Calculations on a surface O atom (bonded to Si, and to Ga of the adsorbate; 0.3 Å below the adsorbate-free surface's top heavy atom) beside the adsorbed product of the step O-GaEt2* → O-Ga(CH2CH2)* + C2H6 (earlier: GaEt3 binds at O-H and loses Et as C2H6) on silanol-terminated SiO2 (α-cristobalite, (101) face) with 4.9 single ≡Si–OH sites per nm² (adsorbed at a surface density of 0.61 × 10¹⁴ per cm²) with r²SCAN ΔSCF on r²SCAN+rVV10 geometries (remark: its lab check passed, but had no case like this; the product may have lower forms) yield a binding energy Eb of the oxygen 1s level with respect to the vacuum level of the surface without adsorbates (calibrated to one measured line) of 536.80 eV, an O 1s core-level shift with respect to the substrate line of -1.17 eV, an initial-state component of the O 1s binding energy shift with respect to the substrate line of -0.69 eV and a ΔBE_final(O 1s) vs. substrate peak of -0.48 eV. With HSE06 ΔSCF on r²SCAN+rVV10 geometries, we obtain for a surface O atom (bonded to 2 Hf; level with the adsorbate-free surface's top heavy atom) beside reacted Ta(NMe2)5 (split into C8H24N4Ta (on Hf and O) and C2H6N (on Hf)) on clean m-HfO2(001) (adsorbed at a surface density of 0.95 × 10¹⁴ per cm²) (remark: its lab check passed, but had no case like this; the surface is metastable, as it has a lower form; includes a rearrangement of the slab; other products may be lower) a binding energy Eb of the oxygen 1s level with respect to the vacuum level of the surface without adsorbates (calibrated to one measured line) of 534.87 eV and an O 1s core-level shift with respect to the substrate line of -1.18 eV.